First-principles data

Formula & Case & Method & Shortest bond length B-C [Å] & Longest bond length B-C [Å] & Bond length B-N (to the surface) [Å] & Height above the adsorbate-free surface's top heavy atom [Å] \\
\hline
bare TiN(100) & B atom (bonded to 3 C, and to N of the surface) of intact adsorbed BMe3, coverage 0.86 per nm² & r2SCAN+rVV10 & 1.64 & 1.67 & 1.69 & 1.8 \\